DFT results

## amorphous In-Ga-O with In:Ga = 3:1, In atom (bonded to 5 O at 2.05 to 2.23 Å), defect-free, quenched sample 3
r2SCAN with semicore states results
remark: such values missed their lab check, which had only other elements; a learned potential made the glass
quadrupole coupling C_Q of ¹¹⁵In: 183 MHz

## Rh(C2H4)F5 adsorbed on Rh(111)
RPBE//rev-vdW-DF2 results
remark: the same calculation in rev-vdW-DF2 missed its lab check; some starts fell apart, so it may be short-lived
formation energy (against Rh(s), CH4(g), HF(g) and H2(g)): 4.99 eV

## Ni (Fm-3m), W on Ni's site
DFT-PBEsol results
remark: the same calculation in RPBE missed its lab check
relaxation volume: 4.6 Å³
slope of the formation energy with tensile biaxial strain in the (111) plane: -92 meV/%
slope of the formation energy with tensile strain under uniaxial stress along [100]: -18 meV/%

## Ru(0001) (clean surface), reaction [C5HF6O2]* + Hf(NMe2)4 → NMe2* + [C5HF6O2]Hf(NMe2)3* (Hf(NMe2)4 = tetrakis(dimethylamido)hafnium) at a full inhibitor layer of hexafluoroacetylacetone (enol) (bound by Hhfac → C5HO2F6* + ½ H2; 2.5 per nm²), 1.57 nm² cell, gas at 10 Pa
transition-state theory on r2SCAN+rVV10 results
remark: not checked against measurements; from a constrained structure, not a true saddle; with estimated vibrations
log10 of the prefactor of the reaction from the adsorbed state in s⁻¹ (250 °C): 8.6
log10 of the rate constant of the reaction from the adsorbed state in s⁻¹ (250 °C): -19.0

## periclase (MgO), substitutional N on the O site, charge +1, spin 1, about D3d symmetry
PBEsol on HSE06 geometries results
net spin on all the Mg atoms: 0.06 electrons
net spin on all the N atoms: 1.28 electrons
net spin on all the O atoms: 0.65 electrons

## amorphous Ga-Zn-O with Ga:Zn = 1:5, Zn atom (neighbours O at 1.93, 1.95, 1.96 and 2.02 Å; nearest metal Ga at 2.93 Å; 2.79 Å from the defect) at an O vacancy (charge +1; the missing O was bonded to 1 Ga and 2 Zn; nearest metals Ga at 1.8 Å, Zn at 2.0 Å, Zn at 2.7 Å, Zn at 2.8 Å and Zn at 2.8 Å)
LAK on r2SCAN geometries results
remark: a learned potential made the glass; this form is never the stable one in HSE06
net s spin on the atom (in its PAW sphere): -0.003 electrons
net p spin on the atom (in its PAW sphere): -0.003 electrons
net d spin on the atom (in its PAW sphere): 0.002 electrons

## wurtzite GaN (P63mc), vacancy of Ga next to interstitial H, charge 0, spin 1, about Cs symmetry, nucleus: N with 3 Ga at 1.88 to 1.89 Å, 3.41 Å from the atom with the most spin
r2SCAN on HSE06 geometries results
quadrupole coupling eQVzz/h of ¹⁴N: -0.58 MHz
net spin on the atom (in its Voronoi cell): 0.186 electrons

## low-density amorphous InGaZnO4 (5.53 g/cm³), O atom (bonded to 3 Ga; 3.14 Å from the defect) at an O vacancy (charge +2; the missing O was bonded to 3 Ga and 1 Zn; nearest metals Ga at 2.1 Å, Zn at 2.3 Å, Ga at 2.4 Å, Ga at 2.4 Å and Ga at 3.1 Å)
HSE06 on r2SCAN geometries results
remark: such values missed their lab check; a learned potential made the glass
quadrupole coupling C_Q of ¹⁷O: 5.76 MHz

## [Si(C4H4O6)(OH)3]⁻ dissolved in water, trigonal bipyramidal, singlet, ligand bound by 1 alcohol O and 1 carboxyl O, protonated at alcohol O and carboxyl O; ligand, in any protonation state: L-tartrate
ωB97M-V/SMD//B3LYP-D4 with 12 explicit outer waters results
total intrinsic atomic orbital charge on the outer waters: -0.03 e

## hexagonal BN, substitutional As on the B site
r2SCAN+rVV10 results
distance from the As atom to its nearest neighbour, N (charge -2): 1.86 Å
displacement of the As atom from the lattice site (charge -2): 1.09 Å

## free pair of neutral yttrium and hafnium atoms, lowest electronic state found, spin-unrestricted
scalar-relativistic r2SCAN results
net number of unpaired spins (0.35 Å apart): 3
net number of unpaired spins (0.4 Å apart): 1
net number of unpaired spins (0.45 Å apart): 1
net number of unpaired spins (0.5 Å apart): 1
net number of unpaired spins (0.6 Å apart): 1
net number of unpaired spins (0.7 Å apart): 1

## elementary step CH3C(CH)CH* → CH2C(CH)CH* + H* on Si-terminated MoSi2(10-11) (hexagonal phase)
r2SCAN+rVV10//rev-vdW-DF2 results
remark: the same calculation in rev-vdW-DF2 missed its lab check
activation barrier from the adsorbed reactant: 1.17 eV

## a-Al2O3 (7.2 OH/nm²), reaction O-H* + Ru(PhEt)(Et-chd) → O-Ru(PhEt)(Et-chd·H)* (Ru(PhEt)(Et-chd) = (1-ethyl-1,4-cyclohexadiene)(ethylbenzene)ruthenium), 1.11 nm² cell
r2SCAN+rVV10 results
remark: one patch of a glass that a learned potential made; the slab has a lower form
length of the new H-C bond in the product: 1.09 Å
length of the new Ru-O bond in the product: 2.18 Å

## orthorhombic HfO2 (Pca2_1, no. 29), Ti–C complex (Ti_Hf–C_O), in its lowest form at each charge
DD-r2SCAN results
remark: the pair may not be bound; not checked against measurements
relaxation volume (charge -3, Fermi level at the valence band top): 11.1 Å³
relaxation volume (charge -3, Fermi level at the conduction band bottom): 5.7 Å³

## carbon-doped oxide (SiCOH) with one CH3 per Si (amorphous Si22C22O33H66 model), one Ar atom
PBE0-D3(BJ) on r2SCAN+rVV10 geometries results
remark: not checked against measurements; the glass is a bond-switching model; in some cells the top is approximate, as no saddle converged, or the gas only turns or shifts at the saddle, or one of the path's saddles is unconfirmed, so the barrier may be too low
barrier to permeation (highest point of the easiest path through the glass, relative to the free gas, median over 5 cells): 0.31 eV
barrier to diffusion (highest point of the easiest path through the glass, relative to the lowest site, median over 5 cells): 0.47 eV

## Hf0.5Zr0.5O2 (polar orthorhombic Pca2₁) doped with Sc on 6.25% of the cation sublattice and charge-balanced by vacancies on 1.56% of O sites, (001) film at -2% biaxial strain, one quasi-random Hf15Zr15Sc2O63 cell, single domain, axis 1 the long one and 3 along the polarization as counted from fluorite
DFT (LDA) results
remark: not checked against measurements; functionals disagree widely
piezoelectric constant e33: -0.85 C/m²

## free pair of neutral beryllium and antimony atoms, lowest electronic state found, head-on collision, by centre-of-mass energy
scalar-relativistic MP2 results
remark: not checked against measurements
distance of closest approach (at 1000 eV): 0.3717 Å
distance of closest approach (at 3000 eV): 0.2318 Å

## B3 (zinc blende) Al0.67Sc0.33N containing 12.5 at.% substitutional Ca (cation-site basis) and 4.17% compensating V_N (N-site basis), stress-free, one quasi-random Al26Sc16Ca6N46 cell
r2SCAN+rVV10 results
effective coordination number of N: 3.5
mean bond length of N: 1.960 Å

## bulk crystalline LaCl3 (P63/m), etch reaction LaCl3(s) + 3 Hhfac(g) → La(hfac)3(g) + 3 HCl(g)
ωB97M-V//r2SCAN+rVV10 results
remark: only r2SCAN+rVV10 has a lab check's verdict
overall reaction energy per atom removed: 2.21 eV

## NH2- and NH-covered beta-phase Si3N4(0001) (6.0 and 6.0 per nm², respectively), surface N atom (bonded to 2 H and Si, and to Sn of the adsorbate; donating 2 H bonds to N; 0.1 Å below the adsorbate-free surface's top heavy atom) beside intact adsorbed SnCl4, coverage 0.67 per nm²
PBEsol ΔSCF on r2SCAN+rVV10 geometries results
remark: its lab check passed, but had no case like this
core-level N 1s binding energy (from the vacuum level of the adsorbate-free surface, calibrated to one measured line): 403.01 eV
core-level N 1s binding-energy shift (relative to the substrate's own line): 2.46 eV

## reaction Al(iPr-amd)(CH3)* → Al(CH3)* + iPr-amd* on Al-terminated θ-CuAl2(001), iPr-amd: N,N'-diisopropylacetamidinate
optB88-vdW//rev-vdW-DF2 results
remark: this method puts whole depositions too far uphill
reaction energy (each species adsorbed separately): 0.05 eV

## gas-phase dissociative electron attachment e⁻ + InMe2(StBu) → InMe(StBu) + CH3⁻
PBE0-D3(BJ)//ωB97X-D3(BJ) results
remark: not checked against measurements
thermochemical threshold energy at 0 K: 2.62 eV

## gaseous Mo(CO)4(N2), name: tetracarbonyl(dinitrogen)molybdenum
binary-encounter-Bethe (BEB) theory on Hartree-Fock orbitals with an ωB97M-V threshold results
remark: not checked against measurements; its ionization threshold is unsure; Hartree-Fock's electronic state may differ from DFT's
peak total electron-impact ionization cross section: 18.4 Å²
electron energy at the peak of the ionization cross section: 89 eV

## amorphous carbon-doped silicon oxide (SiCOH) with a methyl/Si molar ratio of one third (represented by Si30C10O55H30), one He atom, at one cell's lowest site, centred 2.77 Å from the nearest atom of the undisturbed glass, closest contact He to H 2.79 Å, at rest
r2SCAN+rVV10 results
remark: the glass is a bond-switching model
Bader charge of He: -0.01 e
largest displacement of an atom of the glass: 0.03 Å
strain energy of the glass: 0.00 eV

## free-standing monolayer WSSe (Janus 2H)
G₀W₀@r2SCAN results
theoretical band gap: 2.54 eV

## substitutional N on the O site in amorphous In-Zn-O (In:Zn = 1:1), mean over sites
HISS results
remark: a learned potential made the glass; not checked against measurements, and a related check on crystals missed
reaction energy of filling the O vacancy (negative if favourable) (from ½N2, charge 0 when empty and -1 when filled, Fermi level at the conduction band minimum): 0.39 eV
reaction energy of filling the O vacancy (negative if favourable) (from ½N2, charge +2 when empty and -1 when filled, Fermi level at the conduction band minimum): 0.13 eV

## HfO + H⁺ + 2e⁻ channel in the electron ionization of gas-phase Hf(O)H
r2SCAN-D4//ωB97X-D3(BJ) results
remark: not checked against measurements
thermochemical threshold energy at 0 K: 16.27 eV

## Co(0001) (clean surface), reaction C6H17N2Si* + H2 → SiMe2(NMe2)2 + H* at a full inhibitor layer of bis(dimethylamino)dimethylsilane (bound by SiMe2(NMe2)2 → SiC6H17N2* + ½ H2; 0.7 per nm²), 1.47 nm² cell, gas at 10 Pa
transition-state theory on rev-vdW-DF2//r2SCAN+rVV10 results
remark: r2SCAN+rVV10 missed its lab check on layers' densities and losses; a higher saddle may lie on the way; includes a rearrangement of the surface
Arrhenius activation energy of the reaction from the adsorbed state (250 °C): 0.38 eV
log10 of the rate constant of the reaction from the adsorbed state in s⁻¹ (250 °C): 11.8

## metathesis reaction CoCl2 + Al(CH3)3 → Co(CH3)Cl + Al(CH3)2Cl in the gas phase
collision-limit rate theory on r2SCAN-D4//ωB97X-D3(BJ) results
remark: not checked against measurements; no saddle was found, and the real rate may be far lower; the pair may be trapped as a complex
log10 of an upper bound on the rate constant in cm³ molecule⁻¹ s⁻¹ (100 °C, high-pressure limit): -9.5
log10 of an upper bound on the rate constant in cm³ molecule⁻¹ s⁻¹ (200 °C, high-pressure limit): -9.5
log10 of an upper bound on the rate constant in cm³ molecule⁻¹ s⁻¹ (300 °C, high-pressure limit): -9.4
log10 of an upper bound on the rate constant in cm³ molecule⁻¹ s⁻¹ (400 °C, high-pressure limit): -9.4

## OH-Si(111) (every atop Si site bearing one OH), etch step (*Si)3Si(OH) + HBr(g) → (*Si)3SiBr + H2O(g) (HBr replacing OH), 1.15 nm² cell
HSE06-D3(BJ)//r2SCAN+rVV10 results
remark: its k-points omit Γ, so the gap may be too wide
theoretical gap of the thin slab with its surface states (before the step): 1.74 eV
highest occupied level of the slab (before the step, relative to vacuum): -4.91 eV
lowest unoccupied level of the slab (before the step, relative to vacuum): -3.17 eV
theoretical gap of the thin slab with its surface states (after the step, with any gaseous product gone): 1.75 eV
highest occupied level of the slab (after the step, with any gaseous product gone, relative to vacuum): -5.17 eV
lowest unoccupied level of the slab (after the step, with any gaseous product gone, relative to vacuum): -3.43 eV

## Ge(100)-(2×1), with one OH and one H on each dimer, and every OH on the same side of the row, band of the Hf-Cl stretch of Cl bonded to Hf (the higher in wavenumber of 2 such; one mode per cell) at the reacting site after the step O-H* + HfCl4 → O-HfCl3* + HCl, 1.3 nm² cell
r2SCAN+rVV10 results
remark: not checked against measurements; this method's intensities are noisy on Si and Ge, and weak ones by twofold or more; the product may have lower forms
infrared intensity (per cell, field normal to the surface): 40 km/mol

## gas-phase fragmentation of the NbOBr⁻ anion to NbBr⁻ and atomic oxygen
ωB97M-V//ωB97X-D3(BJ) results
remark: not checked against measurements; a ground state's spin is unsure
dissociation energy at 0 K: 7.99 eV